First-principles data

The reaction N-H* + Hf(OtBu)4 → N-Hf(OtBu)3* + tBuOH (Hf(OtBu)4 = tetrakis(tert-butoxo)hafnium) at a full inhibitor layer of acetylacetone (enol) (bound by Hacac + NH2* → C5H7O2* + NH3; 3.4 per nm²), less one molecule per cell, on amorphous Si3N4, surface groups: 4.3 NH2/nm² + 4.3 NH/nm² (surface cell area 1.16 nm²) was studied in r²SCAN+rVV10 (remark: one patch of a glass that a learned potential made; the slab has a lower form), where its QTAIM charge of the reacting N atom at the transition state equals -1.81 e, its QTAIM charge of the reacting H atom at the transition state equals 0.59 e, its QTAIM charge of the reacting Hf atom at the transition state equals 2.65 e and its QTAIM charge of the reacting O atom at the transition state equals -1.22 e. The reaction N-H* + ZrCl4 → N-ZrCl3* + HCl (first ligand exchange) on α-cristobalite SiO2(101) surface with 4.9 NH2/nm² (cell area 1.63 nm²) was studied in r²SCAN+rVV10 (remark: the surface is metastable, as it has a lower form; charges from the smooth valence density), where its net charge on the reacting N atom from Bader analysis of the transition state equals -1.74 e, its net charge on the reacting H atom from Bader analysis of the transition state equals 0.42 e, its net charge on the reacting Zr atom from Bader analysis of the transition state equals 2.45 e and its net charge on the reacting Cl atom from Bader analysis of the transition state equals -0.59 e. Within r²SCAN+rVV10, the reaction OH* → O* + H* (decomposition of an adsorbed fragment; the group's H moves to a surface N atom that is three or more bonds from its site, and its O atom bonds to a surface Al atom that is two bonds from its site) at two bonded surface atoms (Al-OH and N-H) on otherwise clean AlN(11-20) (cell area 1.07 nm²) (remark: charges from the smooth valence density) is found to have a net charge on the reacting N atom from Bader analysis of the transition state of -2.21 e, a net charge on the reacting Al atom from Bader analysis of the transition state of 2.38 e, a net charge on the reacting O atom from Bader analysis of the transition state of -1.55 e and a net charge on the reacting H atom from Bader analysis of the transition state of 0.55 e. Within r²SCAN+rVV10, the reaction Mo(MeCp)(CO)2(NO) → O* + C8H7MoNO2* (Mo(MeCp)(CO)2(NO) = dicarbonyl(methylcyclopentadienyl)(nitrosyl)molybdenum) at a full inhibitor layer of (dimethylamino)trimethylsilane (bound by SiMe3(NMe2) → SiC5H14N* + ½ H2; 2.0 per nm²) on bare molybdenum(110) (surface cell area 1.54 nm²) (remark: the inhibitors move aside, over an unknown barrier) is found to have a QTAIM charge of the reacting N atom at the transition state of -1.07 e and a QTAIM charge of the reacting O atom at the transition state of -0.76 e. The reaction Mo(MeCp)(CO)2(NO) → O* + C8H7MoNO2* (Mo(MeCp)(CO)2(NO) = dicarbonyl(methylcyclopentadienyl)(nitrosyl)molybdenum) at a full inhibitor layer of acetic acid (bound by AcOH → C2H3O2* + ½ H2; 5.6 per nm²), less one molecule per cell, on TiN (100), bare (surface cell area 1.78 nm²) was studied in r²SCAN+rVV10, where its QTAIM charge of the reacting N atom at the transition state equals -0.72 e and its QTAIM charge of the reacting O atom at the transition state equals -0.79 e. Within r²SCAN+rVV10, the reaction Ga(CH3)3(g) + NH2* → NH(Ga(CH3)2)* + CH4(g) (exchange with a surface group; the two bonds swap partners) at a surface Ga atom on otherwise H-covered GaN(0001) (H on three top atoms in four, a neighbouring Ga bears H, 1.05 nm² cell) (remark: other bonds change too; the surface rearranged as it relaxed) is found to have a q_B(reacting N, TS) of -1.44 e, a q_B(reacting H, TS) of 0.37 e, a q_B(reacting Ga, TS) of 1.46 e and a q_B(reacting C, TS) of -0.45 e. The reaction [C6H5N]H* + Hf(MeCp)2Me(OMe) → [C6H5N]Hf(MeCp)2(OMe)* + CH4 (Hf(MeCp)2Me(OMe) = methoxo(methyl)bis(methylcyclopentadienyl)hafnium) at a full inhibitor layer of aniline (bound by aniline → C6H6N* + ½ H2; 2.0 per nm²) on bare W(110) (1.48 nm² cell) was studied in r²SCAN+rVV10 (remark: a spectator ligand has slipped on or left its metal), where its QTAIM charge of the reacting N atom at the transition state equals -1.32 e, its QTAIM charge of the reacting H atom at the transition state equals 0.33 e, its QTAIM charge of the reacting Hf atom at the transition state equals 2.37 e and its QTAIM charge of the reacting C atom at the transition state equals -0.45 e.